HgZn₂SSe₂ [#44], selenium-site iodine (next to 2 Hg and 2 Zn), 1 out of 10 by PET-OMat-S (machine-learned potential) → ΔE_sub 0.50 eV
SrCuInS₃ [#63], sulfur-site iodine (5-fold site), 1 out of 18 by PET-MAD-S 1.6+D3(BJ) (machine-learned potential) → ΔE_sub 0.80 eV
MgPb3S4 [C2/m], Sb substituting for Mg, 1 in 6 by GGA-PBEsol (remark: doubtful) → ΔE_sub 2.73 eV
Cu [#225], substitutional indium, 1 out of 27 by r²SCAN (remark: doubtful) → ΔE_sub 0.29 eV